Within r2SCAN, a (010) slab of Ta2NbP (tantalum niobium phosphide) (Cmcm, orthorhombic) (14.4 Å film) is found to have a ⟨dNN⟩ of 2.547 Å, a z_max − z_min of the slab's atomic positions of 12.98 Å and a shortest nearest-neighbor distance of 2.472 Å.
A (001) slab of Rh2MoO6 (rhodium molybdenum oxide) (P42/mnm, tetragonal) (4.5 Å film) was studied in r2SCAN, where its ⟨dNN⟩ equals 1.895 Å, its z_max − z_min of the slab's atomic positions equals 2.859 Å and its shortest nearest-neighbor distance equals 1.886 Å.
The (11-20) surface of TlCdSbBr6 (P312) (10.7 Å film) was studied in HSE06, where its ⟨dNN⟩ equals 2.676 Å, its z_max − z_min of the slab's atomic positions equals 10.98 Å and its shortest nearest-neighbor distance equals 2.555 Å.
A (001) slab of V11Ir intermetallic (Immm, orthorhombic) (12.5 Å film) was studied in r2SCAN, where its ⟨dNN⟩ equals 2.508 Å, its z_max − z_min of the slab's atomic positions equals 10.39 Å and its shortest nearest-neighbor distance equals 2.451 Å.
A (010) slab of double perovskite Ca2FeReO6 (5.5 Å film) was studied in PBEsol, where its ⟨dNN⟩ equals 1.897 Å, its z_max − z_min of the slab's atomic positions equals 5.752 Å and its shortest nearest-neighbor distance equals 1.718 Å.
A (100) slab of Hg2Zn3Se5 (mercury zinc selenide) (Imm2, orthorhombic) (4.1 Å film) was studied in HSE06, where its ⟨dNN⟩ equals 2.429 Å, its z_max − z_min of the slab's atomic positions equals 2.911 Å and its shortest nearest-neighbor distance equals 2.382 Å.
Within PBEsol, the (110) surface of SnSeTe (C2/m) (7.6 Å film) is found to have a ⟨dNN⟩ of 2.706 Å, a z_max − z_min of the slab's atomic positions of 6.386 Å and a shortest nearest-neighbor distance of 2.631 Å.
Within r2SCAN, a (010) slab of Y4CuIn intermetallic (P21/m, monoclinic) (3.5 Å film) is found to have a ⟨dNN⟩ of 2.809 Å, a z_max − z_min of the slab's atomic positions of 3.102 Å and a shortest nearest-neighbor distance of 2.652 Å.
A thin (110)-oriented layer of MoMnAs (molybdenum manganese arsenide) (about 8 Å thick (on the ordered crystal's own axes), with Fe for the outermost Mn) was studied in PBEsol, where its ⟨dNN⟩ equals 2.309 Å, its separation of the outermost nuclei along the surface normal equals 6.055 Å and its distance from a substituted site to the nearest host atom in the film equals 2.285 Å.
Within r2SCAN, a (10-10) slab of Y2IrGa3 intermetallic (P63/mmc, hexagonal) (14.1 Å film) is found to have a ⟨dNN⟩ of 2.768 Å, a z_max − z_min of the slab's atomic positions of 12.91 Å and a shortest nearest-neighbor distance of 2.600 Å.
Within HSE06, a (11-20) slab of AcTlSe2 (actinium thallium selenide) (R-3m, rhombohedral) (6.8 Å film) is found to have a ⟨dNN⟩ of 3.066 Å, a z_max − z_min of the slab's atomic positions of 4.413 Å and a shortest nearest-neighbor distance of 2.954 Å.
Within r2SCAN, the (110) surface of FeSi2 (P4/mmm) (9.5 Å film) is found to have a ⟨dNN⟩ of 2.282 Å, a z_max − z_min of the slab's atomic positions of 7.859 Å and a shortest nearest-neighbor distance of 2.243 Å.